r2SCAN predicts that ZrSc$_2$Pt$_3$Zn$_3$ in Amm2 has a mean interatomic distance between zirconium and its 11 nearest neighbouring atoms of 2.943 Å.